Q: What does LDA give for antimony on the sulfur site (Sb_S) (site 1 of 3) in wurtzstannite silver zinc tin sulfide (1/16 substitution)?
A: The calculated electronic gap between occupied and empty levels is 0.000 eV.

Q: What does PBEsol give for nitrogen on the sulfur site (N_S) (site 3 of 3) in trigonal ordered CdS0.75Se0.25 (P3m1) (1/12 substitution)?
A: The calculated electronic gap between occupied and empty levels is 0.000 eV.